First-principles data

## gaseous CoCp(CO)(OH2)⁺, doublet, cation of: aqua(carbonyl)(cyclopentadienyl)cobalt
B2GP-PLYP-D3(BJ)//ωB97X-D3(BJ) results
remark: spin-contaminated
ΔE<sub>elec</sub> (quartet − doublet): 0.38 eV

## gaseous FeCpMe(CO)2⁻, doublet, anion of: dicarbonyl(cyclopentadienyl)(methyl)iron
ωB97M-V//ωB97X-D3(BJ) results
ΔE<sub>elec</sub> (quartet − doublet): 0.20 eV